Simulation summary

Compound & Space group & Method & Result \\
\hline
Cd$_{4}$ZnSTe$_{4}$ & Cm, no. 8 & PET-OMAD-S (machine-learned potential) & shear modulus (Hill average) 15.92 GPa; Young's modulus (Hill average) 42.64 GPa; Poisson's ratio (Hill average) 0.339; longitudinal speed of sound in a polycrystal 3.384 km/s; transverse speed of sound in a polycrystal 1.669 km/s; elastic Debye temperature 178.1 K \\
Sc$_{5}$Ag$_{4}$Zn & P4/mmm, no. 123 & MACE-MPA-0 (machine-learned potential) & shear modulus (Hill average) 34.13 GPa; Young's modulus (Hill average) 88.05 GPa; elastic constant C11 94.95 GPa; elastic constant C12 55.33 GPa; elastic constant C13 56.91 GPa; elastic constant C33 100.8 GPa \\
V$_{3}$Ni$_{4}$ & I4/mmm, no. 139 & MACE-MPA-0 (machine-learned potential) & shear modulus (Hill average) 36.79 GPa; Young's modulus (Hill average) 103.5 GPa; elastic constant C11 206.0 GPa; elastic constant C12 205.0 GPa; elastic constant C13 145.5 GPa; elastic constant C33 274.9 GPa \\
YSc$_{4}$AlN$_{6}$ & P2/m, no. 10 & PET-MAD-S 1.6 (machine-learned potential) & shear modulus (Hill average) 143.9 GPa; Young's modulus (Hill average) 345.1 GPa; Poisson's ratio (Hill average) 0.199; longitudinal speed of sound in a polycrystal 9.126 km/s; transverse speed of sound in a polycrystal 5.595 km/s; elastic Debye temperature 816.2 K \\